compound, symmetry, case, method, remark, result
beta-Si3N4, -, "O interstitial defect, charge -1, spin 1/2, about Cs symmetry, nucleus: N with 3 Si at 1.74 to 1.75 Å, 2.5 Å from the atom with the most spin", r2SCAN on HSE06 geometries, this charge is never the stable one; in a test radical the isotropic part was over 25% off the all-electron value, a_iso(¹⁴N) 7.79 MHz; axial part b of the ¹⁴N hyperfine interaction (A∥ = a_iso + 2b) 4.09 MHz
wurtzite GaN, #186, "vacancy–O defect pair (V_{Ga}–O_{N}), charge 0, spin 1, about Cs symmetry, nucleus: N with 3 Ga at 1.87 to 1.88 Å, 3.44 Å from the atom with the most spin", DD-PBE0 on HSE06 geometries, the ground state is unsure, a_iso(¹⁴N) 9.64 MHz; axial part b of the ¹⁴N hyperfine interaction (A∥ = a_iso + 2b) 3.89 MHz; C_Q(¹⁴N) -0.91 MHz; spin-up minus spin-down electron count in the atom's Voronoi cell 0.162 electrons